Calculated properties

An O atom (bonded to 3 Ga; to 3 Ga and 1 Zn without the defect; 3.39 Å from the defect) at interstitial H (charge +1; as a hydroxyl; nearest metals Ga at 2.4 Å, Ga at 2.4 Å, Ga at 2.6 Å, Ga at 2.9 Å and Ga at 2.9 Å) in amorphous Ga-Zn mixed oxide with a molar Ga-to-Zn ratio of 2:1 was studied in r²SCAN (remark: such values missed their lab check; a learned potential made the glass; includes a lasting rearrangement of the glass), where its ¹⁷O quadrupolar coupling constant C_Q equals 4.68 MHz and its asymmetry parameter η of the electric field gradient tensor equals 0.55.
Within HSE06 on r2SCAN geometries, a Ga atom (bonded to 4 O; 2.99 Å from the defect) at an O vacancy holding two H (charge +2; as one H on metal and a hydroxyl; the missing O was bonded to 2 In and 1 Ga; nearest metals Ga at 1.9 Å, In at 2.7 Å, Ga at 3.0 Å, Ga at 3.2 Å and In at 3.4 Å) in amorphous In-Ga oxide (In:Ga = 1:2) (remark: such values missed their lab check; a learned potential made the glass) is found to have a ⁷¹Ga quadrupolar coupling constant C_Q of 24.5 MHz.
Within r2SCAN+rVV10, a shorted capacitor of polar (Pca21) Hf0.5Zr0.5O2 (001) on Ti-ended TiN(111) and under Mo(110) (8 cation planes thick, ordered alloy, rock-salt TiN and bcc Mo strained to fit the film, abrupt single-domain model, polarization counted from cubic fluorite, polarized toward the top interface, planes counted from the interface that the polarization points away from) (remark: not checked against measurements) is found to have a DOS(EF) of cation plane 7 of 0.0089 per eV per cation and a DOS(EF) of cation plane 8 of 0.15 per eV per cation.
P bound to the Ni vacancy in cubic Ni3Si [Pm-3m, no. 221] was studied in r2SCAN+rVV10 on rescaled r2SCAN geometries (remark: not checked against measurements; the small cell strains the interstitial, raising its energy), where its log10 of the vacancy-to-host-atom ratio at which half of the phosphorus is trapped at 100 °C equals -59.3, its log10 of the vacancy-to-host-atom ratio at which half of the phosphorus is trapped at 400 °C equals -33.1 and its log10 of the vacancy-to-host-atom ratio at which half of the phosphorus is trapped at 800 °C equals -21.0.
The recoil ejection of SiH from the surface of hydrogen-terminated Si0.5Ge0.5 (100) in the 2×1 reconstruction with singly capped dimer atoms (kick 50° from the outward normal at a random open azimuth to the group SiH as a whole, which has 3 Si-Ge bonds to the surface and whose Si lies 1.47 Å below the highest atom, 1.22 nm² cell at 0 K) was studied in RPBE on r2SCAN geometries (remark: not checked against measurements), where its unrelaxed binding energy of SiH (cost of removal as a neutral unit, all atoms fixed) equals 5.66 eV.
Within PBEsol, carbon at the coincidence-lattice interface of molybdenum (110) with the (0001) face of β-phase Si3N4 (interfacial solute density of one atom per 1.05 nm², 15:2 surface cells in coincidence at 19.5°, Si3N4 side strained by 3.6% and 1.5%) (remark: not checked against measurements; an idealized interface, with no sites tried inside the Si3N4; a lower structure may exist) is found to have a segregation energy at the most stable site, relative to an interstitial site in bulk Mo (negative = favorable segregation) of -1.81 eV.
An iridium substitutional on aluminum in tetragonal Al3Nb [I4/mmm, no. 139] (most favorable crystallographically distinct site) was studied in r²SCAN, where its q_Bader(Ir) equals -3.80 e, its atomic magnetic moment of iridium equals 0 Bohr magnetons, its relaxation volume equals 1.0 Å3, its closest Ir-Al contact equals 2.62 Å and its closest Ir-Nb contact equals 2.95 Å.
Within rev-vdW-DF2, the reaction Hf(CH3O)(MeCp)2* → Hf(MeCp)2* + CH3O* on Si-terminated HfSi(210) (axes b < c < a) is found to have a length of the breaking Hf-O bond in the transition state of 3.71 Å, an absolute value of the transition-state imaginary frequency, frozen slab of 11 1/cm, a net atomic Bader charges summed over the adsorbate in the transition state of -0.24 e and a zero-point energy correction to the forward activation energy of -0.08 eV.
Within r2SCAN+rVV10, the ligand transfer F* + Ga(NMe2)3 → NMe2* + GaF(NMe2)2, which hands NMe2 to a top Si atom (originally bonded to 3 O and 1 F) on amorphous SiO2 with 4.1×10¹⁴ F atoms/cm² (cell area 1.45 nm²) (remark: not checked against measurements; one patch of a glass that a learned potential made; the surface is metastable, as it has a lower form) is found to have a reactant adsorption energy before reaction (negative means binding) of -1.23 eV.
A C atom (in C4H11NSi; bonded to 3 H and C) of reacted SiH3(NEt2) (split into C4H11NSi (on Mo) and 2 × H (on Mo)) on bare Mo(110) (coverage 0.89 per nm²) was studied in r2SCAN+rVV10 (remark: other products may be lower), where its bonded C–H distance equals 1.09 Å, its interatomic distance between bonded C atoms equals 1.52 Å and its perpendicular height above the outermost heavy atom of the adsorbate-free substrate equals 4.7 Å.
the gas-phase reaction Hf(N(CH3)2)3Cp + HOSiH2OSiH2OH → Hf(OSiH2OSiH2OH)(N(CH3)2)2Cp + HN(CH3)2 (path: direct proton transfer from the second OH; second reactant: a molecular model of a pair of neighbouring silanols; surface modeled: silica) was studied in PW6B95-D3(BJ)//ωB97X-D3(BJ) (remark: not checked against measurements), where its activation enthalpy ΔH‡ at 298 K for the singlet pathway from isolated reactants equals -52.4 kJ/mol.
The indium–vacancy complex (In_Zn–V_O) in B4 ZnO (overall spin moment 1 μB when the defect charge is +2, 0 μB when it is +1) was studied in r²SCAN (remark: one charge is never the lowest (negative U); the pair isn't bound at some charges; one charge would lose its carrier to a band), where its mass-weighted displacement ΔQ between charge states +2 and +1 equals 4.55 amu^½ Å and its maximum ionic displacement between the +2 and +1 charge states equals 0.29 Å.
Within HSE06 ΔSCF on r2SCAN+rVV10 geometries, an O atom (in C5MoO5; bonded to C; one of 3 alike) of reacted Mo(CO)6 (split into C5MoO5 (on N and Si) and CO (on N and Si)) on pristine (0001) facet of β-phase Si3N4 (coverage = 0.67/nm2) (remark: its lab check passed, but had no case like this; the surface is metastable, as it has a lower form; other products may be lower) is found to have an EB(O 1s) (adsorbate-free surface E_vac = 0, calibrated to one experimental line) of 538.41 eV.
Within transition-state theory on PBEsol, a single Au adatom at a close-packed step on vicinal Rh(100) (remark: the same calculation in r2SCAN+rVV10 missed its lab check on barriers) is found to have a per-path rate constant for adatom hopping on the terrace at 25 °C of 17 s⁻¹, a per-path rate constant for adatom hopping on the terrace at 100 °C of 2800 s⁻¹, a per-path rate constant for adatom hopping on the terrace at 250 °C of 970000 s⁻¹ and a per-path rate constant for adatom hopping on the terrace at 400 °C of 2.5e+07 s⁻¹.
the reaction cyclo[CCHCHCHCH]* → cyclo[CCCHCHCH]* + H* on Si-terminated PtSi(011) (axes b < a < c) precovered with 12.7 Pt per nm² (A = 1.58 nm²) was studied in harmonic transition-state theory on r2SCAN+rVV10//rev-vdW-DF2 (remark: the same calculation in rev-vdW-DF2 missed its lab check on clean surfaces' barriers; the surface itself rearranges; the layer rearranges into a lower form than its reference; an adsorbed state may be short-lived; the layer has a lower arrangement that the search missed; counts from the reactant's rearranged layer; the top may be too high, as its layer is in a higher form than the reactant's; the layer is metastable), where its log10(kf/s⁻¹) at 200 °C equals 4.5, its log10(kf/s⁻¹) at 300 °C equals 6.0 and its log10(kf/s⁻¹) at 400 °C equals 7.2.
Within rev-vdW-DF2, Ir(cyclo[CCHCHCHCH]) adsorbed at the (100) face of Ir (remark: an adsorbate's ring lies on the surface, and has nearly left its metal) is found to have a shortest bond between an Ir atom of the adsorbate and an Ir atom of the surface of 2.48 Å, a nearest surface Ir distance from adsorbate C of 2.14 Å, an Ir–C bond length in the adsorbate of 1.95 Å and a length of the longest C-C bond within the adsorbed species of 1.50 Å.